DFT results

1. clean distorted cubic-phase TaN(100), full inhibitor layer of aniline (bound by aniline → C6H6N* + ½ H2), 1.54 nm² cell, 3.9 molecules per nm²: optB88-vdW//r²SCAN+rVV10 (remark: r2SCAN+rVV10 missed its lab check on layers' densities and losses; its electronic state is in doubt) mean ΔEr per molecule -1.88 eV